DFT results

## MoPt5Zn4 (P4/mmm, No. 123)
r²SCAN results
density of states at the Fermi energy: 0.32 per eV per atom

## CsI8MgMn2 (R-3, No. 148)
r2SCAN+U+rVV10 results
density of states at the Fermi energy: 0.61 per eV per atom